Computed values

GaN(0001) with NH$_{2}$ on three of every four top Ga atoms and NH$_{3}$ on the fourth, with adsorbed SiH$_{2}$I$_{2}$, intact molecule, surface coverage 0.95 nm^-2 by r²SCAN+rVV10 (remark: the slab has an unscreened polarization field) => shortest nonbonded distance from I of the adsorbed species to H of the substrate surface 3.20 Å, largest change in I-Si bond length on adsorption 0.012 Å, largest change in Si-H bond length on adsorption 0.001 Å